Compound	Symmetry	Functional	Enthalpy of formation [eV/atom]
Cl6 Sn1 Zn1	R-3	DFT-PBEsol	-0.99